Calculated properties

LAK on r2SCAN geometries gives the F-43m GaSb host with magnesium incorporated at 1.56% of the gallium lattice positions (2.7×10²⁰ cm⁻³) (ordered doping with neutral centers, lattice parameters constrained to undoped r2SCAN+rVV10 values, excluding spin-orbit coupling) (remark: not checked against measurements) a valence band maximum minus Fermi energy for the pristine crystal with an equal number of holes in the rigid-band picture of 0.164 eV and a rigid-band DOS at E_F of the host at the same p-type carrier concentration of 2.6e+21 per eV per cm³. TASK on r2SCAN geometries predicts that the F-43m BAs host with magnesium incorporated at 1.56% of the boron lattice positions (5.7×10²⁰ cm⁻³) (periodically repeated neutral dopants, lattice constants fixed at the undoped r2SCAN values, no SOC) (remark: not checked against measurements) has a depth of the Fermi level below the VBM (pristine host, same hole density, compensating jellium) of 0.285 eV. r2SCAN on r2SCAN+rVV10 geometries predicts that γ-InSe (R3m) with Cd on 2% of the In sites (3.4×10²⁰ cm⁻³) (bulk layered crystal, periodic array of neutral dopants, site beside 3 Se and 1 In (in its layer's upper half, along z), at the undoped r2SCAN+rVV10 lattice, site symmetry 3m, no spin-orbit coupling) (remark: not checked against measurements; another form is close in energy, and other methods may prefer it) has a depth of the Fermi level below the VBM (pristine host, same hole density, compensating jellium) of 0.239 eV. DFT (r2SCAN) gives AlSb (F-43m) with a substitutional silicon concentration of 1.1×10²¹ cm⁻³ (6.25% of the antimony sublattice) (ordered doping with neutral centers, lattice parameters constrained to undoped r2SCAN+rVV10 values, excluding spin-orbit coupling) (remark: not checked against measurements) a depth of the Fermi level below the VBM of 0.265 eV and a height of the conduction-band minimum (CBM) above the Fermi energy of 1.690 eV. LAK on r2SCAN+rVV10 geometries gives R3m γ-InSe with 2% Zn_In (Zn concentration 3.4×10²⁰ cm⁻³) (bulk, supercell with neutral dopants, site next to 3 Se and 1 In in the lower (−z) half-layer, fixed undoped r2SCAN+rVV10 lattice, Wyckoff site symmetry 3m, spin-orbit coupling omitted) (remark: not checked against measurements; another form is close in energy, and other methods may prefer it) a valence band maximum minus Fermi energy for the pristine crystal with an equal number of holes in the rigid-band picture of 0.237 eV and a rigid-band DOS at E_F of the host at the same p-type carrier concentration of 2.4e+21 per eV per cm³. LAK on r2SCAN geometries predicts that the F-43m CdTe host with sodium incorporated at 3.12% of the cadmium lattice positions (4.5×10²⁰ cm⁻³) (ordered doping with neutral centers, lattice parameters constrained to undoped r2SCAN+rVV10 values, excluding spin-orbit coupling) (remark: not checked against measurements) has a valence band maximum minus Fermi energy for the pristine crystal with an equal number of holes in the rigid-band picture of 0.126 eV and a rigid-band DOS at E_F of the host at the same p-type carrier concentration of 5.5e+21 per eV per cm³. TASK on r2SCAN geometries predicts that heavily Si-doped GaAlAs₂ (P-4m2) with 3.12% substitution on the As sublattice (6.8×10²⁰ cm⁻³) (ordered alloy, neutral dopants in a periodic supercell, undoped r2SCAN lattice parameters, without SOC) (remark: not checked against measurements) has a depth of the Fermi level below the VBM (pristine host, same hole density, compensating jellium) of 0.192 eV. DFT (r2SCAN) gives the F-43m InAs host with mercury incorporated at 1.56% of the indium lattice positions (2.8×10²⁰ cm⁻³) (ordered doping with neutral centers, lattice parameters constrained to undoped r2SCAN+rVV10 values, excluding spin-orbit coupling) (remark: not checked against measurements) a depth of the Fermi level below the VBM of 0.111 eV and a height of the conduction-band minimum (CBM) above the Fermi energy of 0.192 eV. TASK on r2SCAN geometries gives InAlP₂ in the P-4m2 structure with 12.5% Be occupancy of the In sublattice (1.4×10²¹ cm⁻³) (ordered alloy, neutral dopants in a periodic supercell, undoped r2SCAN lattice parameters, without SOC) (remark: not checked against measurements) a valence band maximum minus Fermi energy for the pristine crystal with an equal number of holes in the rigid-band picture of 0.307 eV and a rigid-band DOS at E_F of the host at the same p-type carrier concentration of 9e+21 per eV per cm³. TASK on r2SCAN geometries predicts that SiGe (F-43m) with a substitutional cadmium concentration of 1.5×10²¹ cm⁻³ (6.25% of the silicon sublattice) (ordered alloy, neutral dopants in a periodic supercell, undoped r2SCAN lattice parameters, without SOC) (remark: not checked against measurements) has a depth of the Fermi level below the VBM (pristine host, same hole density, compensating jellium) of 0.739 eV. HSE06 on r2SCAN geometries gives heavily Be-doped Si₃Ge (P-4m2) with 6.25% substitution on the Ge sublattice (7.5×10²⁰ cm⁻³) (ordered alloy, neutral dopants in a periodic supercell, undoped r2SCAN lattice parameters, without SOC) (remark: not checked against measurements) a depth of the Fermi level below the VBM (pristine host, same hole density, compensating jellium) of 0.446 eV. LAK on r2SCAN geometries predicts that GaAlAs₂ in the P-4m2 structure with 12.5% Be occupancy of the Ga sublattice (1.4×10²¹ cm⁻³) (ordered alloy, neutral dopants in a periodic supercell, undoped r2SCAN lattice parameters, without SOC) (remark: not checked against measurements) has a valence band maximum minus Fermi energy for the pristine crystal with an equal number of holes in the rigid-band picture of 0.285 eV and a rigid-band DOS at E_F of the host at the same p-type carrier concentration of 7.7e+21 per eV per cm³. DFT (r2SCAN) gives BAs (F-43m) with a substitutional zinc concentration of 2.3×10²¹ cm⁻³ (6.25% of the boron sublattice) (periodically repeated neutral dopants, lattice constants fixed at the undoped r2SCAN values, no SOC) (remark: not checked against measurements) a valence band maximum minus Fermi energy for the pristine crystal with an equal number of holes in the rigid-band picture of 0.596 eV and a rigid-band DOS at E_F of the host at the same p-type carrier concentration of 6.4e+21 per eV per cm³. HSE06 on r2SCAN geometries gives GaAlAs₂ in the P-4m2 structure with 12.5% Cd occupancy of the Ga sublattice (1.4×10²¹ cm⁻³) (ordered alloy, neutral dopants in a periodic supercell, undoped r2SCAN lattice parameters, without SOC) (remark: not checked against measurements) a valence band maximum minus Fermi energy for the pristine crystal with an equal number of holes in the rigid-band picture of 0.292 eV and a rigid-band DOS at E_F of the host at the same p-type carrier concentration of 7.4e+21 per eV per cm³. DFT (r2SCAN) predicts that the F-43m AlAs host with magnesium incorporated at 3.12% of the aluminum lattice positions (6.8×10²⁰ cm⁻³) (periodically repeated neutral dopants, lattice constants fixed at the undoped r2SCAN values, no SOC) (remark: not checked against measurements) has a depth of the Fermi level below the VBM (pristine host, same hole density, compensating jellium) of 0.143 eV. TASK on r2SCAN geometries predicts that CdTe (F-43m) with P on 3.12% of the Te sites (4.5×10²⁰ cm⁻³) (periodic array of neutral dopants, at the undoped r2SCAN+rVV10 lattice, no spin-orbit coupling) (remark: not checked against measurements) has a valence band maximum minus Fermi energy for the pristine crystal with an equal number of holes in the rigid-band picture of 0.127 eV and a rigid-band DOS at E_F of the host at the same p-type carrier concentration of 5.4e+21 per eV per cm³. TASK on r2SCAN geometries predicts that SiGe (F-43m) with a substitutional zinc concentration of 1.5×10²¹ cm⁻³ (6.25% of the silicon sublattice) (ordered alloy, neutral dopants in a periodic supercell, undoped r2SCAN lattice parameters, without SOC) (remark: not checked against measurements) has a valence band maximum minus Fermi energy for the pristine crystal with an equal number of holes in the rigid-band picture of 0.744 eV and a rigid-band DOS at E_F of the host at the same p-type carrier concentration of 7e+21 per eV per cm³. LAK on r2SCAN geometries gives the F-43m InSb host with zinc incorporated at 6.25% of the indium lattice positions (9.0×10²⁰ cm⁻³) (ordered doping with neutral centers, lattice parameters constrained to undoped r2SCAN+rVV10 values, excluding spin-orbit coupling) (remark: not checked against measurements) a valence band maximum minus Fermi energy for the pristine crystal with an equal number of holes in the rigid-band picture of 0.305 eV and a rigid-band DOS at E_F of the host at the same p-type carrier concentration of 4.9e+21 per eV per cm³. LAK on r2SCAN geometries predicts that heavily Zn-doped GaAlAs₂ (P-4m2) with 6.25% substitution on the Ga sublattice (6.8×10²⁰ cm⁻³) (ordered alloy, neutral dopants in a periodic supercell, undoped r2SCAN lattice parameters, without SOC) (remark: not checked against measurements) has a valence band maximum minus Fermi energy for the pristine crystal with an equal number of holes in the rigid-band picture of 0.185 eV and a rigid-band DOS at E_F of the host at the same p-type carrier concentration of 5.9e+21 per eV per cm³.